DFT results

HSE06 (partly with r2SCAN force constants) + T-matrix gives Sn on C's site in C (Fd-3m) (neutral) (remark: not checked against measurements; from a small supercell, whose images affect the defect strongly) a ν$_{res}$ for phonon scattering of 6.5 THz. HSE06 (partly with r2SCAN force constants) + T-matrix gives In$_{\mathrm{Si}}$ in zinc-blende Ge$_{0.5}$Si$_{0.5}$ (ordered structure, -1 charge state) (remark: not checked against measurements; the real, disordered material conducts heat much less well) a ν$_{res}$ for phonon scattering of 2.0 THz. PBEsol (partly with r2SCAN force constants) + T-matrix gives O$_{\mathrm{i}}$ in aluminum nitride (charge state +1, 1 unpaired electron) (remark: not checked against measurements; the defect's scattering is probably a little low; a weak resonance can come from the cell's size; leaves out scattering by the defect's spin or reorientation) a ν$_{res}$ for phonon scattering of 4.8 THz. PBEsol (partly with r2SCAN force constants) + T-matrix predicts that Cd$_{\mathrm{Ga}}$ in gallium arsenide (in the q = -1 charge state) (remark: not checked against measurements; the defect's scattering is probably a little low; a weak resonance can come from the cell's size) has a ν$_{res}$ for phonon scattering of 1.5 THz. PBEsol (partly with r2SCAN force constants) + T-matrix predicts that C on Si's site in diamond cubic Si (Fd-3m) (neutral) (remark: not checked against measurements) has a ν$_{res}$ for phonon scattering of 6.5 THz. HSE06 (partly with r2SCAN force constants) + T-matrix gives W on C's site in 3C-SiC (F-43m) (charge +4, W relaxed off the site, like an interstitial beside a vacancy) (remark: not checked against measurements; the defect's scattering is probably a little low; a weak resonance can come from the cell's size) a ν$_{res}$ for phonon scattering of 2.7 THz. HSE06 (partly with r2SCAN force constants) + T-matrix predicts that W$_{\mathrm{Al}}$ in α-alumina (R$\bar{3}$c) (uncharged, 3 unpaired e⁻) (remark: not checked against measurements; leaves out scattering by the defect's spin or reorientation) has a ν$_{res}$ for phonon scattering of 4.0 THz. r2SCAN + T-matrix predicts that Ge$_{\mathrm{Si}}$ in beta-silicon nitride (P6$_3$/m) (q = -2, off-site relaxation to a geometry resembling Ge_i + neighboring vacancy) (remark: not checked against measurements; the defect's scattering is probably a little low; a weak resonance can come from the cell's size; this method makes the pure crystal's conductivity far too high) has a ν$_{res}$ for phonon scattering of 4.1 THz. PBEsol (partly with r2SCAN force constants) + T-matrix predicts that Se on O's site in ZnInGaO4 (R3m) (ordered model, (1 Ga + 3 Zn)-coordinated O site, neutral) (remark: not checked against measurements; the real, disordered material conducts heat much less well) has a ν$_{res}$ for phonon scattering of 2.0 THz. HSE06 (partly with r2SCAN force constants) + T-matrix predicts that O on P's site in zinc-blende BP (F-43m) (charge -1, O relaxed off the site) (remark: not checked against measurements; from a small supercell, whose images affect the defect strongly) has a ν$_{res}$ for phonon scattering of 4.9 THz. r2SCAN + T-matrix gives C$_{\mathrm{As}}$ in indium arsenide (in the q = -1 charge state) (remark: not checked against measurements; the defect's scattering is probably a little low; a weak resonance can come from the cell's size; the host's gap nearly or wholly closes in this functional) a ν$_{res}$ for phonon scattering of 2.5 THz. r2SCAN + T-matrix gives Ba on Mg's site in MgO (Fm-3m) (neutral) (remark: not checked against measurements) a ν$_{res}$ for phonon scattering of 3.2 THz. HSE06 (partly with r2SCAN force constants) + T-matrix predicts that Ca$_{\mathrm{Ge}}$ in germanium (q = -2, off-site relaxation to a geometry resembling Ca_i + neighboring vacancy) (remark: not checked against measurements; from a small supercell, whose images affect the defect strongly) has a ν$_{res}$ for phonon scattering of 1.5 THz. r2SCAN + T-matrix gives As$_{\mathrm{i}}$ in cubic indium oxide (in the q = +3 charge state) (remark: not checked against measurements; the defect's scattering is probably a little low; a weak resonance can come from the cell's size; rough, as an atom is too loosely held to be harmonic) a ν$_{res}$ for phonon scattering of 0.83 THz. HSE06 (partly with r2SCAN force constants) + T-matrix predicts that Ni$_{\mathrm{B}}$ in zinc-blende boron nitride (uncharged, 3 unpaired e⁻) (remark: not checked against measurements; leaves out scattering by the defect's spin or reorientation; from a small supercell, whose images affect the defect strongly) has a ν$_{res}$ for phonon scattering of 7.4 THz. PBEsol (partly with r2SCAN force constants) + T-matrix predicts that interstitial Zn in cubic BAs (F-43m) (charge +2) (remark: not checked against measurements) has a ν$_{res}$ for phonon scattering of 3.5 THz. HSE06 (partly with r2SCAN force constants) + T-matrix gives Si$_{\mathrm{i}}$ in zinc-blende aluminum phosphide (F$\bar{4}$3m) (in the q = +2 charge state) (remark: not checked against measurements; the defect's scattering is probably a little low; a weak resonance can come from the cell's size; rough, as an atom is too loosely held to be harmonic) a ν$_{res}$ for phonon scattering of 1.3 THz.